DFT (r2SCAN) gives Sr2ThO4 (Pbam) a bulk elastic modulus of 100 GPa.
DFT (r2SCAN) gives La3Si (Pnma) a bulk elastic modulus of 33 GPa.
DFT (LDA) predicts that SrPd5 (P6/mmm) has a bulk elastic modulus of 146 GPa.
r2SCAN+rVV10 predicts that Li2PdSb (F-43m) has a bulk elastic modulus of 76 GPa.
DFT (r2SCAN) gives Sc8Ti9PtB36 (R-3m) a bulk elastic modulus of 226 GPa.
DFT (r2SCAN) gives CaHf2P3 (P6_3/mmc) a bulk elastic modulus of 103 GPa.
DFT (r2SCAN) predicts that Ge3As2P (C2/m) has a bulk elastic modulus of 25 GPa.
DFT (LDA) predicts that Sc5O2 (C2/c) has a bulk elastic modulus of 111 GPa.